Computed values

When the reaction Hf* + 4 F* + 2 SiCl4(g) → Hf vacancy + HfF2Cl2(g) + 2 SiFCl3(g) at a top Hf atom (originally bonded to 6 F) on HfF4(-111) (1.78 nm² cell) is calculated with r2SCAN+rVV10 (remark: this method missed its lab check on which materials etch), the overall reaction energy per atom removed is 2.24 eV.
We ran RPBE ΔSCF on r2SCAN+rVV10 geometries on a C atom (bonded to 3 H and C) of intact adsorbed EtSH on bare Pt(111) surface (coverage 0.94 per nm²) (remark: not checked against measurements) and found that its core-level C 1s binding-energy shift (relative to C bonded to 3 H and C in gaseous EtSH, after adding the adsorbate-free surface's work function) is -0.90 eV.
When a Zn atom (bonded to 4 O; to 5 O without the defect; 4.00 Å from the defect) at an O vacancy (charge 0; the missing O was bonded to 4 Zn; nearest metals Zn at 1.5 Å, Zn at 1.6 Å, Zn at 1.9 Å, Zn at 2.2 Å and Zn at 3.1 Å) in amorphous Ga-Zn mixed oxide with a molar Ga-to-Zn ratio of 1:2 is calculated with DFT (r2SCAN) (remark: such values missed their lab check; a learned potential made the glass), the quadrupole coupling C_Q of ⁶⁷Zn is 38.6 MHz and the field-gradient asymmetry η is 0.56.
We ran LAK on r2SCAN geometries on an H atom (neighbours In at 1.98 Å (which has 4 O), In at 2.01 Å (5 O); nearest O at 2.68 and 2.70 Å) at an O vacancy holding one H (charge +1; as H on metal; the missing O was bonded to 2 In, 1 Ga and 1 Zn; nearest metals In at 2.0 Å, In at 2.1 Å, Ga at 2.7 Å, Zn at 2.9 Å and Zn at 3.0 Å) in amorphous indium gallium zinc oxide with an atomic ratio of In:Ga:Zn = 3:2:1 (remark: such values missed their lab check, which had only other elements; a learned potential made the glass) and found that its quadrupole coupling C_Q of ²H is 0.041 MHz and its field-gradient asymmetry η is 0.32.
When the post-reaction complex of the gas-phase protolysis RuHCl3 + H2 → RuH2Cl2 + HCl (singlet) is calculated with PBE0-D3(BJ)//ωB97X-D3(BJ) (remark: not checked against measurements; a ground state's spin is unsure), the enthalpy at 298 K relative to the separated reactants is 14.8 kJ/mol.
When atomic C on the Si-terminated C49-TiSi2(021) surface (axes a < c < b, 1.2 C atoms/nm², most stable site) is calculated with RPBE on rescaled rev-vdW-DF2 geometries (remark: the same calculation in rev-vdW-DF2 missed its lab check on pure metals; the real surface would probably be partly covered by its own adatoms), the adsorption energy (C taken from gaseous CH4 minus 2 H2, negative if exothermic) is 1.65 eV.
When the reaction Ga* + F* + CF3COOH(g) → Ga(CF3COO)* + HF(g) at a top Ga atom (originally bonded to 3 F and 2 O) on fluorinated β-Ga2O3(010) with 11.6×10¹⁴ F/cm² (1.37 nm² cell) is calculated with ωB97M-V//r2SCAN+rVV10 (remark: not checked against measurements; the surface is metastable, as it has a lower form), the reaction energy of the ligand's uptake is -1.01 eV.
We ran ωB97M-V//r2SCAN+rVV10 on SiH2Cl2 on clean Ge(111)-(2×2) with adatoms and rest atoms (coverage 0.60 per nm², intact) (remark: the same calculation in r2SCAN+rVV10 missed its lab check; at best metastable, as a reacted form is lower in r2SCAN+rVV10) and found that its adsorption energy (negative if bound) is -0.51 eV.
We ran DFT (LDA) on a bilayer of GaSe-type GaInS2 (S-In-Ga-S from the bottom) on GaSe in AbbA BccB stacking (sites lettered from the bottom, anions in capitals, strained to a common lattice) (remark: not checked against measurements) and found that its valence band maximum relative to the vacuum above is -5.575 eV and its conduction band minimum relative to the vacuum above is -4.369 eV.
When an ordered monolayer of the phosphonic acid C6H7O3P (R-PO(OH)2 → RPO3H* + ½ H2, R = phenyl) on clean nickel (111) surface (4.81 molecules per nm², 2 per cell) is calculated with r2SCAN+rVV10 on rev-vdW-DF2 geometries (remark: not checked against measurements), the reaction energy per molecule (from the uncoated surface and the gas, negative if favourable) is -2.16 eV and the work function of the uncoated surface is 5.00 eV.
We ran PBE0-D3(BJ)//ωB97X-D3(BJ) on gaseous CrO2(OH)(OiPr) (name: hydroxo(isopropoxo)dioxochromium) (remark: not checked against measurements; the double hybrid and the other functionals disagree) and found that its vertical ionization energy is 10.48 eV, its vertical electron affinity is 1.85 eV, its adiabatic electron affinity is 2.73 eV and its anion vertical detachment energy is 3.67 eV.
When an O vacancy with added N (charge -1; 0.3 Å into the monoclinic HfO2 from the interface; nearest its centre are N at 0.0 Å, Si at 1.7 Å and Hf at 2.1 Å) in a stack of layer of (001)-oriented m-HfO2 with an amorphous SiO2 underlayer is calculated with PBEsol on HSE06 geometries (remark: atoms' shifts narrowly missed their lab check; one small model of the interface), the initial-state O 1s binding-energy shift caused by the defect (one atom 2.9 Å from the defect's centre) is -0.37 eV, the initial-state O 1s binding-energy shift caused by the defect (one atom 3.0 Å from the defect's centre, the lower in value of 2 sorts there) is -0.61 eV, the initial-state O 1s binding-energy shift caused by the defect (one atom 3.0 Å from the defect's centre, the higher in value of 2 sorts there) is -0.34 eV, the initial-state O 1s binding-energy shift caused by the defect (one atom 3.1 Å from the defect's centre) is -0.32 eV, the initial-state O 1s binding-energy shift caused by the defect (one atom 3.2 Å from the defect's centre) is -0.25 eV and the initial-state O 1s binding-energy shift caused by the defect (one atom 3.3 Å from the defect's centre) is -0.36 eV.
We ran r2SCAN+rVV10//rev-vdW-DF2 on the reaction AlH(EtCp)* → Al(EtCp)* + H* on Al/Ru-terminated RuAl(110) (remark: this method puts whole depositions too far uphill; an adsorbate's ring lies on the surface, and has nearly left its metal; the slab's lower magnetic state isn't used) and found that its reaction energy (each species adsorbed separately) is -0.17 eV.
We ran RPBE on rescaled r2SCAN geometries on an unsupported (0001) film with a thickness of 1.96 nm, made of Ta2N in P-3m1 (12 atomic layers, both faces Ta-terminated and cut 1.26 Å above the next N layer, 300 K, current along [11-20]) (remark: not checked against measurements) and found that its ballistic conductance per width is 15.3 G₀/nm, its ballistic conductance per cross-sectional area is 0.600 ×10¹⁵ S/m², its ratio to the bulk's ballistic conductance per area is 0.883 and its ratio to the bulk's conductivity (at the same constant relaxation time) is 0.625.
When a single Sn adatom on TiN(111), with a full layer of NH in the places of the next N is calculated with rev-vdW-DF2 (remark: the same calculation in r2SCAN+rVV10 missed its lab check on metal adatoms; an idealized termination), the adsorption energy from the free atom (negative if bound) is -2.551 eV.
When vacancy-mediated migration of iridium in ZrSi2 in Cmcm (on Si's site, paired with a vacancy of Si, axes c < a < b) is calculated with PBEsol on r2SCAN geometries (remark: the same calculation in r2SCAN missed its lab check), the activation energy of diffusion at a fixed vacancy concentration is 1.84 eV.
We ran hybrid DFT (HSE06) on the C interstitial near the SiO2/4H-SiC(11-20) interface (2.5 Å into the amorphous SiO2 from interface 2, bonded to 2 O + 1 Si at charge +2, bonded to 2 O + 1 Si at charge -2) (remark: one site in one model; one charge is only metastable; includes a wider rearrangement of the stack; its rebonding leaves an atom further out short of a bond; the defect moves or rebonds away from this site; not converged with the cell's size; this method missed its lab check) and found that its transition level above valence band of 4H-SiC (+2/+1) is -0.29 eV, its transition level below conduction band of 4H-SiC (+2/+1) is 3.42 eV, its transition level above valence band of amorphous SiO2 (+2/+1) is 1.87 eV and its transition level below conduction band of amorphous SiO2 (+2/+1) is 5.60 eV.
We ran PBEsol ΔSCF on r2SCAN+rVV10 geometries on a W atom (bonded to 6 F, and to Al of the surface) of intact adsorbed WF6 on bare Al(111) (coverage 0.91 per nm²) (remark: not checked against measurements; partly dissociated, with a bond stretched by over 18%; at best metastable, as a reacted form is lower; about the mean of a spin-split line; less sure for a transition metal in a compound) and found that its core-level W 4f7/2 binding-energy shift (relative to W bonded to 6 F in gaseous WF6, after adding the adsorbate-free surface's work function) is -7.80 eV.
When nitrogen trapped by the carbon vacancy in Ta2C in P-3m1 (N next to 6 Ta, including the vacancy's formation, N taken from NH3 with release of H2, removed C referred to the pure element) is calculated with r2SCAN+rVV10 on rescaled r2SCAN geometries (remark: not checked against measurements), the solution energy (without zero-point energy) is 0.07 eV and the solution energy (with zero-point energy from r2SCAN) is -0.35 eV.
When an In atom (bonded to 4 O; to 5 O without the defect; 2.49 Å from the defect) at an O vacancy holding one H (charge +1; as H on metal; the missing O was bonded to 3 In and 1 Ga; nearest metals Ga at 1.8 Å, In at 2.2 Å, In at 2.5 Å, In at 2.8 Å and In at 3.6 Å) in amorphous indium gallium zinc oxide with an atomic ratio of In:Ga:Zn = 10:1:1 is calculated with HSE06 on r2SCAN geometries (remark: such values missed their lab check, which had only other elements; a learned potential made the glass; the structure isn't a minimum in HSE06), the quadrupole coupling C_Q of ¹¹⁵In is 258 MHz.
We ran scalar-relativistic r2SCAN on a pair of neutral La and Re atoms in vacuum (lowest electronic state found) and found that its highest occupied orbital energy (0.9 Å apart) is -2.53 eV, its highest occupied orbital energy (1 Å apart) is -2.70 eV, its highest occupied orbital energy (1.1 Å apart) is -3.58 eV, its highest occupied orbital energy (1.2 Å apart) is -5.05 eV, its highest occupied orbital energy (1.3 Å apart) is -5.03 eV and its highest occupied orbital energy (1.4 Å apart) is -4.39 eV.
We ran DFT (r2SCAN) on Be migration by the interstitial mechanism in HfN in Fm-3m and found that its Bader charge of Be (in the lowest state) is -0.40 e, its magnetic moment of Be (in the lowest state) is 0 μB, its relaxation volume (in the lowest state) is 16.1 Å³ and its shortest Be-N distance (in the lowest state) is 1.55 Å.
We ran transition-state theory with Eckart tunneling on PW6B95-D3(BJ)//ωB97X-D3(BJ) on the gas-phase abstraction Ru(MeCp)2 + O → Ru(cyclo[C(CH2)CHCHCHCH])(MeCp) + OH (remark: not checked against measurements; a lower saddle may exist) and found that its log10 of the rate constant in cm³ molecule⁻¹ s⁻¹ (100 °C, high-pressure limit) is -11.2, its log10 of the rate constant in cm³ molecule⁻¹ s⁻¹ (200 °C, high-pressure limit) is -11.3, its log10 of the rate constant in cm³ molecule⁻¹ s⁻¹ (300 °C, high-pressure limit) is -11.3 and its log10 of the rate constant in cm³ molecule⁻¹ s⁻¹ (400 °C, high-pressure limit) is -11.3.
We ran r2SCAN ΔSCF on r2SCAN+rVV10 geometries on a Cl atom (bonded to W, and to Ta of the surface; Cl-W 2.43 Å, Cl-surface Ta 2.41 Å; one of 2 alike) of intact adsorbed WCl5 on TaN(100) (cubic, clean, distorted) (coverage 0.65 per nm²) (remark: its lab check passed, but had no case like this; the thin slab distorts; the surface is metastable, as it has a lower form; the slab is probably too thin, so it may be 0.4 eV off) and found that its core-level Cl 2p3/2 binding energy (from the Fermi level, calibrated to one measured line) is 199.46 eV.
When Mn adatom on a freestanding 2H-WS2 monolayer is calculated with dielectric-dependent range-separated hybrid r2SCAN (remark: such values missed their lab check), the transition level above valence band (+2/+1) is -0.25 eV, the transition level below conduction band (+2/+1) is 3.18 eV, the transition level relative to the vacuum level (+2/+1) is -6.68 eV, the transition level above valence band (+1/0) is 2.15 eV, the transition level below conduction band (+1/0) is 0.78 eV and the transition level relative to the vacuum level (+1/0) is -4.29 eV.
When the complex formed by the hydrogen interstitial and silicon replacing arsenic in cubic BAs (in its lowest form at each charge) is calculated with DD-r2SCAN (remark: the pair may not be bound; not checked against measurements), the relaxation volume (charge -2, Fermi level at the valence band top) is 4.9 Å³, the relaxation volume (charge -2, Fermi level at the conduction band bottom) is 7.0 Å³, the slope of the formation energy with tensile biaxial strain in the (001) plane (charge -2, Fermi level at the valence band top, minimum over orientations) is -70 meV/%, the slope of the formation energy with tensile biaxial strain in the (001) plane (charge -2, Fermi level at the valence band top, maximum over orientations) is -68 meV/%, the slope of the formation energy with tensile strain under uniaxial stress along [110] (charge -2, Fermi level at the valence band top, minimum over orientations) is -59 meV/% and the slope of the formation energy with tensile strain under uniaxial stress along [110] (charge -2, Fermi level at the valence band top, maximum over orientations) is -8 meV/%.
When an extra Ir atom in amorphous MgSiO3 (charge 0, mean over cells) is calculated with PBEsol on r2SCAN geometries (remark: not checked against measurements; a learned potential made the glass), the barrier to migrate 10 Å from its lowest site is 2.23 eV.
When the complex formed by the copper interstitial and lanthanum replacing aluminum in alpha-Al2O3 in R-3c (charge +1, atom: O with 3 Al at 1.81 to 1.86 Å and 1 La at 2.54 Å, 2.5 Å from the defect) is calculated with PBEsol ΔSCF on r2SCAN geometries (remark: such values missed their lab check), the core-level O 1s binding-energy shift (relative to the perfect crystal) is 0.11 eV.
When an O atom (bonded to 4 In; 3.07 Å from the defect) at an O vacancy (charge 0; the missing O was bonded to 4 In; nearest metals In at 2.0 Å, In at 2.1 Å, In at 2.3 Å, In at 2.8 Å and In at 3.4 Å) in amorphous In2O3 is calculated with DFT (r2SCAN) (remark: not checked against measurements; a learned potential made the glass; the structure isn't a minimum in HSE06; it may ionize in a larger cell; with the core hole its sign may differ), the initial-state O 1s binding-energy shift (relative to its element's mean in the defect-free film) is 0.14 eV and the initial-state O 1s binding-energy shift (relative to the same atom without the defect) is 0.23 eV.
We ran DFT (r2SCAN) on t-HfO2 (P42/nmc) with 3.12% N on the anion sites and 1.56% compensating O vacancies (per O site) (clamped to the polar phase's (111) plane at +2% biaxial strain, in its own lowest orientation, Hf32O61N2 cell) (remark: the same calculation in r2SCAN+rVV10 missed its lab check; the tetragonal cell is distorted, and is tetragonal only on average) and found that its energy relative to the polar Pca21 film is 24.4 meV per formula unit.
We ran DFT (r2SCAN) on an O atom (bonded to 2 Ga and 1 Zn; 3.81 Å from the defect) (the higher in shift of 2 such) at an O vacancy with one H 3.8 Å away (charge -1; as H on metal; the missing O was bonded to 3 Ga; the metals nearest to the vacant site are Ga at 1.4 Å, In at 2.1 Å, Zn at 2.4 Å, Ga at 3.3 Å and Ga at 3.4 Å) in amorphous indium gallium zinc oxide with an atomic ratio of In:Ga:Zn = 1:3:2 (remark: not checked against measurements; a learned potential made the glass; metals trap two of the electrons, and in HSE06 such forms are almost never as stable as charge +1; without the cell's charged background, about 0.2 eV higher per unit of positive charge; with the core hole its sign may differ) and found that its initial-state O 1s binding-energy shift (relative to its element's mean in the defect-free film) is 0.18 eV and its initial-state O 1s binding-energy shift (relative to the same atom without the defect) is 0.01 eV.
We ran B2GP-PLYP-D3(BJ)//ωB97X-D3(BJ) on the gas-phase dissociative electron attachment e⁻ + RuH(hfac)(CO)2 → Ru(hfac)(CO)2 + H⁻ (hfac: hexafluoroacetylacetonato) (remark: not checked against measurements) and found that its thermochemical threshold energy at 0 K is 2.35 eV.